amorphous mixed oxide of indium, gallium and zinc in the atomic proportions 2:1:1, 18 Zn atoms, sample 3, generated by quenching, no defect introduced / LAK on r2SCAN geometries (remark: such values missed their lab check; a learned potential made the glass) / mean absolute C_Q(⁶⁷Zn) (all sites) 23.1 MHz / mean abs(C_Q) of ⁶⁷Zn (15 sites, Zn–O CN = 4) 21.1 MHz
low-density a-InGaZnO4 model with ρ = 5.53 g·cm⁻³, 24 Zn atoms, sample 1, generated by quenching, no defect introduced / LAK on r2SCAN geometries (remark: such values missed their lab check; a learned potential made the glass) / mean absolute C_Q(⁶⁷Zn) (all sites) 21.7 MHz / mean abs(C_Q) of ⁶⁷Zn (20 sites, Zn–O CN = 4) 22.0 MHz / mean abs(C_Q) of ⁶⁷Zn (4 sites, Zn–O CN = 5) 19.9 MHz
amorphous In-Ga-Zn oxide (In:Ga:Zn = 1:1:2), 36 Zn atoms, defect-free, quenched sample 5 / LAK on r2SCAN geometries (remark: such values missed their lab check; a learned potential made the glass) / mean absolute C_Q(⁶⁷Zn) (all sites) 22.2 MHz / mean abs(C_Q) of ⁶⁷Zn (31 sites, Zn–O CN = 4) 21.8 MHz / mean abs(C_Q) of ⁶⁷Zn (4 sites, Zn–O CN = 5) 17.4 MHz
amorphous mixed oxide of indium, gallium and zinc in the atomic proportions 2:1:2, 28 Zn atoms, sample 1, generated by quenching, no defect introduced / HSE06 on r2SCAN geometries (remark: such values missed their lab check; a learned potential made the glass) / mean absolute C_Q(⁶⁷Zn) (all sites) 24.6 MHz / mean abs(C_Q) of ⁶⁷Zn (21 sites, Zn–O CN = 4) 23.2 MHz / mean abs(C_Q) of ⁶⁷Zn (6 sites, Zn–O CN = 5) 23.9 MHz